Within r2SCAN+rVV10, β-Ni₂P₂O₇ is found to have a crystallographic density Dx of 4.25 g cm⁻³ and an atomization energy per atom of 5.37 eV/atom. Experiment gives it a density of 4.1698 g/cm³ (β, single crystal, 853 K, X-ray density, high-temperature Weissenberg X-ray).
Rb2CoPdF6 in P4/mmm was studied in r2SCAN+U, where its crystallographic density Dx equals 4.98 g cm⁻³ and its decomposition energy (negative if stable) equals 8 meV atom⁻¹.
rhombohedral NiCN₂ in R3̄m was studied in r2SCAN+rVV10, where its crystallographic density Dx equals 4.22 g cm⁻³, its decomposition energy (negative if stable) equals 31 meV atom⁻¹ and its atomization energy per atom equals 5.55 eV/atom.
Th6InAlC2 in Fm-3m was studied in DFT (r2SCAN), where its crystallographic density Dx equals 9.92 g cm⁻³, its decomposition energy (negative if stable) equals 28 meV atom⁻¹, its atomization energy per atom equals 6.02 eV/atom and its DOS at the Fermi level equals 0.76 per eV per atom.
Within rev-vdW-DF2, rhombohedral Rb₃I₂ in R32 is found to have a crystallographic density Dx of 2.83 g cm⁻³ and a DOS at the Fermi level of 0.184 per eV per atom.
Within DFT (r2SCAN), orthorhombic Hf₃Ni₂Ir₃B₂ in Pbam is found to have a crystallographic density Dx of 15.20 g cm⁻³, a decomposition energy (negative if stable) of 147 meV atom⁻¹, an atomization energy per atom of 6.93 eV/atom and a DOS at the Fermi level of 0.48 per eV per atom.
Li2BiO2I in Amm2 was studied in r2SCAN+rVV10, where its crystallographic density Dx equals 5.95 g cm⁻³, its decomposition energy (negative if stable) equals 50 meV atom⁻¹ and its atomization energy per atom equals 3.68 eV/atom.
Within r2SCAN+U+rVV10, MoBr3 in P63/mcm is found to have a crystallographic density Dx of 4.66 g cm⁻³ and a decomposition energy (negative if stable) of 30 meV atom⁻¹. In the lab, it shows a density of 4.89 g/cm³ (hexagonal, 298 K).
triclinic Li₄Cr₂RuO₇ in P1 was studied in r2SCAN+rVV10, where its crystallographic density Dx equals 4.80 g cm⁻³, its decomposition energy (negative if stable) equals 37 meV atom⁻¹ and its atomization energy per atom equals 5.03 eV/atom.
monoclinic Pb₂SnF₆ in Cm was studied in DFT (r2SCAN), where its crystallographic density Dx equals 6.93 g cm⁻³ and its atomization energy per atom equals 4.04 eV/atom.
Within r2SCAN+rVV10, Al(OH)3 in P31m is found to have a crystallographic density Dx of 2.51 g cm⁻³ and an atomization energy per atom of 4.62 eV/atom. Experimentally, Al(OH)3 (P21/c) has a cohesive energy of 716.42 kcal/mol (enthalpy of atomisation at 298.15 K). Experimentally, Al(OH)3 (bayerite (β), monoclinic, P21/c) has a density of 2.53 g/cm³.
Within DFT (r2SCAN), orthorhombic Ca₂GeO₄ in Pnma is found to have a crystallographic density Dx of 3.56 g cm⁻³, a decomposition energy (negative if stable) of -34 meV atom⁻¹ and an atomization energy per atom of 5.55 eV/atom. In experiments on Ca2GeO4 (Pnma), the density is 3.53 g/cm³ (γ, olivine type).